DFT results

When MgBe7O8 (space group No. 156) is calculated with r2SCAN meta-GGA, the net magnetization is 0.00 μB/atom. We ran r2SCAN meta-GGA on Y3Ge7 (space group No. 65) and found that its net magnetization is 0.00 μB/atom.